Computed values

Compound, Symmetry, System, Functional, Result
SnGe3 (tin germanide), "P-4m2, no. 115", "(100) face, a half-occupied layer of Ge termination above SnGe", DFT-r2SCAN, directionally averaged tensile surface stress -0.4 N/m
Cu2HgSnTe2Se2, C2, La on Hg's site, DFT-HSE06, donor level (0/+) above Ev 0.37 eV; donor level (0/+) below Ec 0.00 eV